formula	system	functional	remark	C_Q(¹⁷O) [MHz]
amorphous InGaZnO4	O atom (bonded to 1 In, 1 Ga and 2 Zn; 3.08 Å from the defect) at an O vacancy (charge +2; the missing O was bonded to 2 In and 2 Zn; nearest metals Zn at 2.0 Å, In at 2.2 Å, In at 2.5 Å, Zn at 2.6 Å and Ga at 3.1 Å)	HSE06 on r2SCAN geometries	such values missed their lab check; a learned potential made the glass; includes a lasting rearrangement of the glass	2.85